Computed values

With LDA, we obtain for LiCuAg2Cl4 (Amm2) an atomic volume of 21.0 Å³/atom. With PBEsol, we obtain for Au2CuSn (Fm-3m) (at 4 GPa) an atomic volume of 16.7 Å³/atom. Calculations on InSrB₂O₆ (R3̄, rhombohedral) with r2SCAN yield an atomic volume of 12.5 Å³/atom. Calculations on Sn₄Au₃CuLa₂ (P4̄m2, tetragonal) with MACE-MPA-0 (machine-learned potential) yield an atomic volume of 24.4 Å³/atom. With PBEsol, we obtain for NiLi₃O₂ (P4₂/mnm, tetragonal) an atomic volume of 10.6 Å³/atom. Calculations on In₄PAsSb₂ (Aem2, orthorhombic) (at 1.5 GPa) with r2SCAN yield an atomic volume of 30.1 Å³/atom. Calculations on CH5NS2 (Pc) (at 4 GPa) with r2SCAN+D3(BJ) yield an atomic volume of 10.6 Å³/atom. Calculations on NbRb₂Br₂I₄ (C2/m, monoclinic) with SevenNet-0 (machine-learned potential) yield an atomic volume of 42.3 Å³/atom.